RPBE on r2SCAN geometries run on IrAl in Pm-3m, no. 221, vacancy-mediated migration of Ti, on Ir's site, paired with a vacancy of Ir (remark: not checked against measurements) finished: solute-vacancy binding energy (positive if they attract) = 0.01 eV
r2SCAN+rVV10 run on Ta(110) surface carrying 19.6 adsorbed chlorine atoms per nm², with no termination before adsorption, 0.92 nm² cell (remark: a rebuilt layer, which a real surface needn't reach; from a provisional projection) finished: mean ICOHP of the intact back bonds to Ta before the modification (surface Ta bonded to 1 Cl of the added atoms) = -2.14 eV, mean ICOHP of the intact back bonds to Ta after the modification (surface Ta bonded to 1 Cl of the added atoms) = -2.17 eV
r2SCAN run on Cd-doped GaAlAs2 (P-4m2, 3.12% of Ga sites substituted, 3.4×10²⁰ cm⁻³), ordered alloy, periodic array of neutral dopants, at the undoped r2SCAN lattice, no spin-orbit coupling (remark: not checked against measurements) finished: Fermi level below the valence band edge (undoped host with as many holes in jellium) = 0.121 eV
HSE06 run on CH on Se's site in free-standing monolayer PdSe2 (pentagonal) (remark: a charge is only barely stable; such values missed their lab check) finished: transition level above valence band (+1/0) = 0.14 eV, transition level below conduction band (+1/0) = 2.07 eV, transition level relative to the vacuum level (+1/0) = -5.83 eV
HSE06 run on an O vacancy near the interface of SiO2 on Si3N4 (model 2), 3.2 Å into the amorphous SiO2 from interface 1, at a site bonded to 2 Si (remark: one site in one model; this method missed its lab check; includes rebonding) finished: mass-weighted displacement ΔQ between the charge states (+2/0) = 11.3 amu^½ Å
HSE06+D3(BJ)//r2SCAN+rVV10 run on a 2-atom Al cluster on monolayer WS2, lowest form found, unreacted with the surface (remark: the same calculation in r2SCAN+rVV10 missed its lab check) finished: binding energy per atom against free atoms (positive if bound) = 1.59 eV
r2SCAN run on 4H-silicon carbide in P63mc, no. 186, defect pair of a P-for-Si substitution and a Cl-for-C substitution, 4H polytype, charge +2, on the C site with 4 Si at 1.89 Å and the Si site with 4 C at 1.89 to 1.90 Å, atom: Cl with 3 Si at 2.24 to 2.28 Å and 1 P at 2.74 Å, part of the defect finished: Bader charge of Cl (ground state) = -0.89 e
r2SCAN+rVV10 run on otherwise hydrogen-terminated diamond(110), reaction H(g) + NH2* → NH* + H2(g) (abstraction by a radical) at a surface C atom, a neighbouring C bears H, 1.07 nm² cell finished: Bader charge of the reacting N atom at the transition state = -0.90 e
RPBE//r2SCAN+rVV10 run on hydroxylated (101) surface of α-cristobalite SiO2 with 4.9 single silanol groups nm⁻², etch step (*CH2)2(*O)SiF + HF(g) + NH3(g) → (*CH2)(*O)SiF2 + *CH3 + NH3(g) (HF breaking the Si-C back bond, with NH3 as the proton's relay; CH2 in place of two of the site's O neighbours), 1.63 nm² cell (remark: not checked against measurements) finished: reaction energy (from the separated reactants to the separated products) = -0.28 eV, reaction energy (from the separated reactants to the adsorbed products, before desorption) = -0.21 eV, desorption energy of the gaseous product = -0.07 eV
r2SCAN+rVV10 run on I-terminated Si(100)-(2×1) (one I per dimer atom), etch step (*Si)2(*SiI)SiI + NH3(g) → (*Si)2(*SiI)Si(NH2) + HI(g) (NH3 replacing I), 1.18 nm² cell (remark: this method missed its lab check on barriers; a higher saddle may lie on the way; includes the strain of a crowded layer) finished: activation barrier (from the adsorbed state) = 0.65 eV, transition-state energy (relative to the separated reactants) = 0.51 eV, reverse barrier (from an intermediate) = 0.81 eV
r2SCAN+rVV10 with PBEsol's Born charges and ε∞ run on (Sb, Li) co-doped rutile TiO2 with 3 Sb and 1 Li on Ti sites in 16 formula units, lowest arrangement found, stress-free, space group C2, the ideal rutile cell's axes a ≤ b, single domain at 0 K and fixed strain (remark: this method missed its lab check; the rutile cell can't hold a distortion that may lower it; functionals disagree over twofold along one direction; undoped rutile TiO2 comes out much too soft) finished: mean static permittivity = 108, static permittivity along a = 107, static permittivity along b = 128, static permittivity along c = 88.0
DD-RSH-CAM run on rhombohedral perovskite LAO, Ta-for-Al substitution finished: highest stable charge = 2 e
RPBE//rev-vdW-DF2 run on reaction Ni(CH2CHCH2)2* + H* → Ni(CH2CHCH2)* + CH3CHCH2* on Ni-terminated δ-Ni2Si(100) (axes b < a < c) precovered with 7.6 H per nm², 1.05 nm² cell (remark: the layer rearranges into a higher form than its reference, and a lower one may exist) finished: activation barrier from the separately adsorbed reactants = 0.80 eV
r2SCAN run on gallium zinc oxide (amorphous, 5 Ga per 1 Zn), O atom (bonded to 2 Ga and 1 Zn; 3.10 Å from the defect) at an O vacancy (charge +2; the missing O was bonded to 2 Ga and 2 Zn; nearest metals Ga at 2.2 Å, Ga at 2.4 Å, Zn at 2.5 Å, Zn at 2.8 Å and Ga at 3.4 Å) (remark: such values missed their lab check; a learned potential made the glass) finished: quadrupole coupling C_Q of ¹⁷O = 5.17 MHz, field-gradient asymmetry η = 0.57
r2SCAN with semicore states run on amorphous 1:2:1 indium-gallium-zinc oxide, O atom (bonded to 2 In and 1 Ga at 1.85 to 2.09 Å), defect-free, quenched sample 5 (remark: such values missed their lab check; a learned potential made the glass) finished: quadrupole coupling C_Q of ¹⁷O = 4.27 MHz
DD-PBE0 on HSE06 geometries run on sapphire (aluminum oxide), defect pair of a Ga-for-Al substitution and a C-for-O substitution, charge -1, spin 1/2, about C1 symmetry, nucleus: O with 4 Al at 1.86 to 1.94 Å, 2.87 Å from the atom with the most spin finished: isotropic ¹⁷O hyperfine coupling a = -9.28 MHz, axial ¹⁷O hyperfine coupling b (A∥ = a + 2b) = -2.46 MHz, quadrupole coupling eQVzz/h of ¹⁷O = 2.24 MHz, net spin on the atom (in its Voronoi cell) = 0.015 electrons